DFT results

When an unsupported 8-cation-layer (011) slab cleaved from ferroelectric o-HfO$_{2}$ (Pca21) (c-axis polarization, per 37 Å² cell: 2 extra F⁻ on the positive side, 2 F in place of O on the negative side) is calculated with r2SCAN on r2SCAN+rVV10 geometries (remark: not checked against measurements), the energy of the crystal that it was cut from relative to the bulk monoclinic (P21/c) phase is 61.7 meV per cation. When an unsupported 6-cation-layer (001) slab cleaved from ferroelectric o-Hf$_{0.5}$Zr$_{0.5}$O$_{2}$ (Pca21) (polar axis c, Hf and Zr in alternate planes, with 2 × (F⁻ added on the positive face and O replaced by F on the negative face) per 26 Å² cell, faces named by its polarization as cut) is calculated with HSE06 on r2SCAN+rVV10 geometries (remark: not checked against measurements), the energy of the crystal that it was cut from relative to the bulk monoclinic (P21/c) phase is 67.1 meV per cation.